Simulation summary

Compound, Symmetry, System, Method, Result
tetragonal WCo3Al2, "P4/mmm, tetragonal", under biaxial strain of +1.5% in the (001) plane, r²SCAN+rVV10, mean density of states in a window of roughly ±0.2 eV centred on EF 0.442 states/eV per atom; strain-induced change in total energy 7.174 meV per atom; average of the two in-plane principal stresses (tension taken as positive) 6.262 GPa
monoclinic Cd2Sn2P3Sb, "C2, monoclinic", "+4.5% biaxial strain parallel to (010), zero out-of-plane strain", DFT (PBEsol), strain-induced change in total energy 38.75 meV per atom; average of the two in-plane principal stresses (tension taken as positive) 4.626 GPa